Calculated properties

1. a-InGaZnO4, hydroxyl's O at interstitial H (charge +1): r2SCAN with half a core hole (remark: such values missed their lab check; a learned potential made the glass; some sites aren't minima in HSE06; some sites include a lasting rearrangement of the glass) centroid of the O K-edge absorption (over 528 to 548 eV, with 1 eV broadening, calibrated to ZnO's measured peak, mean over the 4 sites where it's bonded to 2 In) 540.12 eV, centroid of the O K-edge absorption (over 528 to 548 eV, with 1 eV broadening, calibrated to ZnO's measured peak, mean over the 7 sites where it's bonded to 2 In and 1 Ga) 540.06 eV